Relaxed structures from a DFT study of an adlayer of CH3 on Al/Ru-terminated RuAl(110)

They can include metastable forms and reference structures, such as a clean host or a free molecule. Learned potentials proposed many of the starting structures, and made any amorphous part.

A slab (Al32C13H39Ru32), relaxed in rev-vdW-DF2 with the first 32 atoms held:
116
Lattice="10.3674 0 0 -3.4558 9.7744 0 0 0 22.5" pbc="T T F"
Ru 0.864 1.222 6
Al 3.456 1.222 6
Ru 6.048 1.222 6
Al 8.639 1.222 6
Al 0 3.665 6
Ru 2.592 3.665 6
Al 5.184 3.665 6
Ru 7.776 3.665 6
Ru -0.864 6.109 6
Al 1.728 6.109 6
Ru 4.32 6.109 6
Al 6.912 6.109 6
Al -1.728 8.553 6
Ru 0.864 8.553 6
Al 3.456 8.553 6
Ru 6.048 8.553 6
Al 0 0 8.116
Ru 2.592 0 8.116
Al 5.184 0 8.116
Ru 7.776 0 8.116
Ru -0.864 2.444 8.116
Al 1.728 2.444 8.116
Ru 4.32 2.444 8.116
Al 6.912 2.444 8.116
Al -1.728 4.887 8.116
Ru 0.864 4.887 8.116
Al 3.456 4.887 8.116
Ru 6.048 4.887 8.116
Ru -2.592 7.331 8.116
Al 0 7.331 8.116
Ru 2.592 7.331 8.116
Al 5.184 7.331 8.116
Ru 0.81 1.242 10.233
Al 3.402 1.154 10.178
Ru 6.018 1.241 10.203
Al 8.584 1.156 10.218
Ru 2.638 3.645 10.221
Al 0.05 3.731 10.237
Al 5.224 3.725 10.239
Ru -0.883 6.129 10.219
Ru 4.306 6.118 10.197
Ru 0.913 8.526 10.206
Ru 6.096 8.538 10.237
Al 3.493 8.577 10.233
Ru 7.794 3.652 10.294
Al 1.725 6.063 10.274
Al 6.929 6.074 10.261
Al -1.688 8.571 10.251
Al 5.279 7.239 12.105
Ru 4.198 2.418 12.184
Al -1.65 4.971 12.24
Al 3.406 4.973 12.242
Al 0.086 7.286 12.156
Al 1.728 9.744 12.182
Al 10.346 -0.001 12.27
Al 6.82 2.419 12.295
Al 1.586 2.5 12.261
Ru 9.412 2.472 12.326
Ru 2.616 7.393 12.545
Ru 2.553 0.112 12.552
Ru 0.886 4.87 12.576
Ru 4.247 9.763 12.607
Ru -2.538 7.456 12.651
Ru 5.794 4.642 12.8
H 9.041 0.963 13.171
C 4.248 7.982 13.649
H 5.162 7.332 13.816
C 4.088 0.861 13.932
H 4.703 1.831 13.871
H 0.349 7.862 13.913
C -0.664 8.32 13.883
H 3.028 3.196 13.98
C 7.775 5.723 14.005
H -1.365 7.426 14.018
C 2.179 3.913 14.118
H 8.285 4.738 14.065
H 4.872 0.141 14.249
H 6.857 2.327 14.22
H 6.716 5.534 14.232
H 0.341 0.657 14.338
C 1.413 0.831 14.253
C 6.286 3.253 14.388
H 1.522 1.89 14.47
C -0.89 2.565 14.475
H 2.652 4.789 14.556
C 0.149 5.362 14.592
H 4.05 5.987 14.627
C 6.912 8.115 14.605
H 6.241 8.975 14.611
C 4.794 5.202 14.714
C 2.104 7.432 14.713
H 4.08 8.081 14.714
C 7.435 0.425 14.794
H 0.043 2.987 14.822
H -0.369 6.301 14.757
H 3.531 1.046 14.862
H 8.66 3.188 14.857
H 1.573 3.513 14.94
H -0.734 8.694 14.916
H 9.371 1.601 14.968
H 5.421 2.909 14.961
H -0.506 4.589 14.976
H 8.109 6.151 14.958
H 6.433 0.141 15.127
H 1.828 0.333 15.138
H 6.909 3.803 15.105
H 1.111 7.2 15.075
H 6.364 7.294 15.078
H 2.333 8.429 15.097
H 7.592 1.435 15.158
H 4.338 4.341 15.203
H 1.007 5.379 15.265
H 2.748 6.735 15.269
H -2.627 8.347 15.283
H 5.551 5.566 15.429
H 4.696 9.599 15.374

A slab (Al32C14H42Ru32), relaxed in rev-vdW-DF2 with the first 32 atoms held:
120
Lattice="10.3674 0 0 -3.4558 9.7744 0 0 0 22.5" pbc="T T F"
Ru 0.864 1.222 6
Al 3.456 1.222 6
Ru 6.048 1.222 6
Al 8.639 1.222 6
Al 0 3.665 6
Ru 2.592 3.665 6
Al 5.184 3.665 6
Ru 7.776 3.665 6
Ru -0.864 6.109 6
Al 1.728 6.109 6
Ru 4.32 6.109 6
Al 6.912 6.109 6
Al -1.728 8.553 6
Ru 0.864 8.553 6
Al 3.456 8.553 6
Ru 6.048 8.553 6
Al 0 0 8.116
Ru 2.592 0 8.116
Al 5.184 0 8.116
Ru 7.776 0 8.116
Ru -0.864 2.444 8.116
Al 1.728 2.444 8.116
Ru 4.32 2.444 8.116
Al 6.912 2.444 8.116
Al -1.728 4.887 8.116
Ru 0.864 4.887 8.116
Al 3.456 4.887 8.116
Ru 6.048 4.887 8.116
Ru -2.592 7.331 8.116
Al 0 7.331 8.116
Ru 2.592 7.331 8.116
Al 5.184 7.331 8.116
Al 3.364 1.212 10.187
Al 8.562 1.185 10.164
Al 0.054 3.737 10.19
Ru 2.622 3.693 10.226
Al 5.21 3.752 10.152
Al 1.655 6.109 10.232
Al 6.857 6.052 10.174
Ru 4.293 6.16 10.19
Ru 6.082 8.535 10.186
Al -1.678 8.574 10.201
Al 3.453 8.595 10.204
Ru 0.814 1.211 10.289
Ru 5.93 1.22 10.297
Ru 7.838 3.676 10.263
Ru -0.932 6.091 10.317
Ru 0.883 8.622 10.318
Al 1.898 2.507 12.199
Ru 7.784 7.158 12.221
Al 5.115 7.376 12.228
Al 7.117 2.416 12.263
Ru -0.741 2.532 12.278
Ru 4.584 2.476 12.281
Al 3.415 4.958 12.3
Ru 2.62 7.437 12.312
H 3.252 8.968 12.333
Ru 6.527 9.754 12.302
Ru 5.986 4.881 12.402
Al 0.007 7.269 12.372
Ru 2.537 0.011 12.591
Ru 0.925 4.863 12.754
H -2.417 8.722 12.926
H 1.07 0.841 12.982
Al 1.616 9.757 13.106
H 7.598 0.545 13.193
Al 8.593 4.777 13.157
C 8.583 1.048 13.353
C 3.213 1.743 13.659
C 6.278 6.654 13.867
C 5.669 3.119 14.032
C 0.145 3.277 13.957
H 2.404 2.385 14.085
H 6.164 4.151 14.119
H 7.367 6.985 14.069
H 5.693 7.527 14.211
H 3.546 4.563 14.306
C 3.48 7.496 14.314
H 8.756 1.126 14.443
H 0.819 2.512 14.395
C 2.442 4.701 14.414
C 0.227 6.273 14.447
H 6.467 2.488 14.467
H 3.694 1.481 14.603
H -0.788 6.678 14.565
H 4.073 8.381 14.578
H 6.136 5.961 14.702
H 4.011 6.61 14.67
H 0.915 7.102 14.667
C -1.146 9.287 14.745
H 4.905 3.179 14.823
H -0.414 3.62 14.83
H 2.567 7.565 14.914
H -1.706 8.355 14.884
H 2.34 5.601 15.011
C 5.586 0.221 15.077
H 1.712 0.363 15.115
H 2.141 3.858 15.05
H 6.671 0.314 15.23
C 8.173 4.569 15.204
H 0.343 5.55 15.256
H -0.192 9.23 15.278
H 8.071 3.49 15.415
H 5.136 1.097 15.564
H 7.251 5.031 15.584
H 1.82 9.129 15.68
H -1.407 4.938 15.875
H 6.107 9.35 15.897
H 6.389 7.795 16.719
C 6.478 8.889 16.83
H 1.045 2.267 16.913
H 2.765 1.928 17.236
Al -2.044 9.475 17.244
H -0.806 7.197 17.39
C 1.734 1.636 17.5
H 5.772 9.189 17.624
H 0.303 8.514 17.844
C -0.738 8.161 17.921
H 1.593 1.921 18.556
H -0.921 7.945 18.988

A slab (Al32C14H42Ru32), relaxed in rev-vdW-DF2 with the first 32 atoms held:
120
Lattice="10.3674 0 0 -3.4558 9.7744 0 0 0 22.5" pbc="T T F"
Ru 0.864 1.222 6
Al 3.456 1.222 6
Ru 6.048 1.222 6
Al 8.639 1.222 6
Al 0 3.665 6
Ru 2.592 3.665 6
Al 5.184 3.665 6
Ru 7.776 3.665 6
Ru -0.864 6.109 6
Al 1.728 6.109 6
Ru 4.32 6.109 6
Al 6.912 6.109 6
Al -1.728 8.553 6
Ru 0.864 8.553 6
Al 3.456 8.553 6
Ru 6.048 8.553 6
Al 0 0 8.116
Ru 2.592 0 8.116
Al 5.184 0 8.116
Ru 7.776 0 8.116
Ru -0.864 2.444 8.116
Al 1.728 2.444 8.116
Ru 4.32 2.444 8.116
Al 6.912 2.444 8.116
Al -1.728 4.887 8.116
Ru 0.864 4.887 8.116
Al 3.456 4.887 8.116
Ru 6.048 4.887 8.116
Ru -2.592 7.331 8.116
Al 0 7.331 8.116
Ru 2.592 7.331 8.116
Al 5.184 7.331 8.116
Al 0.049 3.722 10.093
Al 5.233 3.723 10.093
Al 3.389 1.154 10.151
Al 8.572 1.152 10.15
Al 1.687 6.084 10.239
Ru 4.24 6.117 10.248
Al 6.869 6.082 10.236
Al -1.604 8.59 10.233
Al 3.577 8.589 10.236
Ru 0.772 1.164 10.272
Ru 5.955 1.165 10.274
Ru 2.661 3.697 10.292
Ru 7.844 3.696 10.291
Ru -0.945 6.117 10.252
Ru 0.98 8.561 10.267
Ru 6.165 8.56 10.271
Al 1.838 2.343 12.12
Al 7.023 2.343 12.119
Ru -0.751 2.486 12.189
Ru 4.431 2.49 12.19
Al -0.051 7.273 12.246
Al 5.126 7.27 12.247
Ru 0.672 4.834 12.318
Ru 5.858 4.835 12.319
Ru -2.654 7.511 12.289
Ru 2.532 7.509 12.297
Ru 2.925 0.024 12.619
Ru 8.107 0.023 12.618
Al 3.197 4.919 12.86
Al 8.384 4.91 12.858
H 1.374 0.421 12.991
H 6.553 0.411 12.989
C 3.211 1.826 13.666
C 8.392 1.825 13.665
C 0.294 3.199 13.817
C 5.476 3.201 13.818
H 1.212 3.94 13.781
H 6.395 3.94 13.784
Al 1.695 9.566 14.021
Al 6.876 9.57 14.011
H 2.345 2.396 14.059
H 7.526 2.397 14.055
C 0.095 5.964 14.079
C 5.283 5.961 14.081
H 2.675 6.801 14.143
H 7.847 6.796 14.133
H -0.096 7.043 14.184
H 5.092 7.04 14.186
H 0.779 2.316 14.262
H 5.957 2.313 14.257
H 3.744 1.753 14.619
H 8.92 1.752 14.62
H -0.319 3.585 14.63
H 4.867 3.589 14.634
H -0.761 5.536 14.601
H 4.426 5.533 14.6
C 2.323 7.748 14.634
C 7.509 7.749 14.62
H 0.964 5.767 14.701
H 6.151 5.764 14.706
C -0.333 9.257 14.797
C 4.848 9.255 14.792
C 2.842 4.542 15.082
C 8.027 4.537 15.081
H -0.354 8.214 15.109
H 4.817 8.211 15.1
H -1.267 9.713 15.094
H 3.921 9.719 15.098
H 6.674 7.425 15.245
H 1.488 7.412 15.253
H -2.042 8.008 15.288
H 3.134 8.008 15.309
H 1.895 4.049 15.358
H 7.094 4.021 15.358
H 0.346 9.745 15.516
H 5.536 9.731 15.509
H 3.605 3.937 15.599
H 8.805 3.959 15.607
H 2.829 5.493 15.639
H 7.988 5.493 15.629
C 0.478 0.857 15.757
C 5.661 0.86 15.763
H 1.413 1.43 15.857
H 6.598 1.432 15.861
H -0.315 1.546 16.095
H 4.87 1.551 16.101
H 0.53 0.066 16.53
H 5.713 0.07 16.537
